DFT results

formula; symmetry; case; theory; result; experimental value
TiAlRbO4; Pnn2; no spin; r²SCAN; "crystallographic density Dx 3.13 g cm⁻³; crystal binding energy relative to isolated atoms 5.96 eV per atom"; -
cesium tantalate; R3m; -; r²SCAN; "crystallographic density Dx 8.15 g cm⁻³; crystal binding energy relative to isolated atoms 6.08 eV per atom"; -
BiSbOS2; P2_1/m; -; r2SCAN+rVV10; "crystallographic density Dx 6.48 g cm⁻³; E_hull (compound itself excluded from the hull) 19 meV atom⁻¹; crystal binding energy relative to isolated atoms 3.61 eV per atom"; -
perovskite barium hafnium sulfide; -; -; r²SCAN; "crystallographic density Dx 5.59 g cm⁻³; E_hull (compound itself excluded from the hull) -22 meV atom⁻¹; crystal binding energy relative to isolated atoms 5.59 eV per atom"; -
Ba3BN2I3; P2_1/m; -; r2SCAN+rVV10; "crystallographic density Dx 4.31 g cm⁻³; E_hull (compound itself excluded from the hull) 37 meV atom⁻¹; crystal binding energy relative to isolated atoms 4.66 eV per atom"; -
MnLiSb; F-43m; -; r2SCAN+rVV10; "crystallographic density Dx 4.60 g cm⁻³; crystal binding energy relative to isolated atoms 3.06 eV per atom"; -
Ti2ZrBa3O9; Cm; -; r²SCAN; "crystallographic density Dx 6.10 g cm⁻³; E_hull (compound itself excluded from the hull) 5 meV atom⁻¹; crystal binding energy relative to isolated atoms 6.58 eV per atom"; -
MgNiGa2; Cmcm; -; r²SCAN; "crystallographic density Dx 6.06 g cm⁻³; E_hull (compound itself excluded from the hull) -2 meV atom⁻¹; crystal binding energy relative to isolated atoms 3.35 eV per atom; density of states at the Fermi level 0.33 per eV per atom"; -
Ba2SiAs4; I-42d; -; r²SCAN; "crystallographic density Dx 4.92 g cm⁻³; E_hull (compound itself excluded from the hull) -24 meV atom⁻¹; crystal binding energy relative to isolated atoms 3.80 eV per atom"; -
TiO(SO4); Pnma; -; r2SCAN+rVV10; "crystallographic density Dx 3.21 g cm⁻³; E_hull (compound itself excluded from the hull) 23 meV atom⁻¹; crystal binding energy relative to isolated atoms 5.42 eV per atom"; TiO(SO4) (phase not stated): density = 2.96 g/cm³
PdRa2H4; Cmc2_1; -; r²SCAN; "crystallographic density Dx 6.72 g cm⁻³; crystal binding energy relative to isolated atoms 2.79 eV per atom"; -
AgLiI2; P-4m2; -; r2SCAN+rVV10; "crystallographic density Dx 4.61 g cm⁻³; crystal binding energy relative to isolated atoms 2.73 eV per atom"; -
NaSH·H2O; Cc; -; r²SCAN; "crystallographic density Dx 1.39 g cm⁻³; E_hull (compound itself excluded from the hull) -2 meV atom⁻¹; crystal binding energy relative to isolated atoms 3.24 eV per atom"; -
PtGe2O6; P-31m; -; r²SCAN; "crystallographic density Dx 8.31 g cm⁻³; E_hull (compound itself excluded from the hull) 77 meV atom⁻¹; crystal binding energy relative to isolated atoms 4.73 eV per atom"; -
indium monoselenide; R-3m; -; r2SCAN+rVV10; "crystallographic density Dx 5.44 g cm⁻³; E_hull (compound itself excluded from the hull) -38 meV atom⁻¹; crystal binding energy relative to isolated atoms 3.32 eV per atom"; InSe (phase not stated): density = 5.55 g/cm³
RhYSi; Pnma; -; r²SCAN; "crystallographic density Dx 6.77 g cm⁻³; E_hull (compound itself excluded from the hull) -8 meV atom⁻¹; crystal binding energy relative to isolated atoms 5.85 eV per atom; density of states at the Fermi level 0.42 per eV per atom"; -
tin tungstate; I4_1/a; -; r²SCAN; "crystallographic density Dx 7.05 g cm⁻³; E_hull (compound itself excluded from the hull) 79 meV atom⁻¹; crystal binding energy relative to isolated atoms 5.71 eV per atom"; -
niobium dihydride; P6_3mc; -; r²SCAN; "crystallographic density Dx 6.72 g cm⁻³; E_hull (compound itself excluded from the hull) 31 meV atom⁻¹; crystal binding energy relative to isolated atoms 3.93 eV per atom; density of states at the Fermi level 0.24 per eV per atom"; NbH2 (Fm-3m): cohesive energy = 4.13 eV per atom
BiBa2TlS4; Cm; -; r2SCAN+rVV10; "crystallographic density Dx 5.59 g cm⁻³; crystal binding energy relative to isolated atoms 4.18 eV per atom"; -
Ti2CSb2; R-3m; -; r2SCAN+rVV10; "crystallographic density Dx 6.34 g cm⁻³; E_hull (compound itself excluded from the hull) 121 meV atom⁻¹; crystal binding energy relative to isolated atoms 5.18 eV per atom; density of states at the Fermi level 0.54 per eV per atom"; -
BeZrB; P6_3/mmc; -; r²SCAN; "crystallographic density Dx 5.24 g cm⁻³; crystal binding energy relative to isolated atoms 5.86 eV per atom; density of states at the Fermi level 0.36 per eV per atom"; -
CaCu5-type Fe5Y; -; -; r²SCAN; "crystallographic density Dx 6.80 g cm⁻³; E_hull (compound itself excluded from the hull) 21 meV atom⁻¹; crystal binding energy relative to isolated atoms 4.57 eV per atom; density of states at the Fermi level 0.81 per eV per atom"; -
AcLi2CsF6; Fm-3m; -; r²SCAN; "crystallographic density Dx 6.35 g cm⁻³; E_hull (compound itself excluded from the hull) 146 meV atom⁻¹; crystal binding energy relative to isolated atoms 4.80 eV per atom"; -
half-Heusler ErAuSn; F-43m; -; r²SCAN; "crystallographic density Dx 10.97 g cm⁻³; E_hull (compound itself excluded from the hull) -180 meV atom⁻¹"; -